First-principles data

When an O atom (neighbours Ga at 1.86 Å (which has 5 O), Ga at 1.89 Å (3 O), Ga at 1.99 Å (5 O); 3.02 Å from the defect) at an O vacancy (charge +1; the missing O was bonded to 3 Ga; nearest metals Ga at 1.9 Å, Ga at 2.0 Å, Ga at 2.5 Å, In at 3.2 Å and Ga at 3.3 Å) in amorphous InGaO_x (In/Ga = 1/2) is calculated with HSE06 on r²SCAN geometries (remark: a learned potential made the glass; it may ionize in a larger cell; this form is never the stable one in HSE06), the atomic s spin population ρ_s in the PAW sphere is 0.008 electrons and the p spin population ρ_p inside the atom's PAW sphere is 0.052 electrons.

We ran transition-state theory on r²SCAN+rVV10 on one N2 molecule in ZrO2 in the amorphous state (at the migration bottleneck of one glass model, inside a ring with 4 Zr and 4 O members, centred 1.52 Å from the nearest atom before gas insertion, tightest contact 2.05 Å from guest N to host O) (remark: not checked against measurements; a learned potential made the glass; for the intact gas, which may also react with the glass; a lower path may be missing; uncertain by an order of magnitude or more; a real film may be far more permeable) and found that its log₁₀[P/(mol m⁻¹ s⁻¹ Pa⁻¹)] (that cell, dilute gas, 25 °C) is -97.3, its log₁₀[P/(mol m⁻¹ s⁻¹ Pa⁻¹)] (that cell, dilute gas, 200 °C) is -67.3 and its log₁₀[P/(mol m⁻¹ s⁻¹ Pa⁻¹)] (that cell, dilute gas, 400 °C) is -52.1.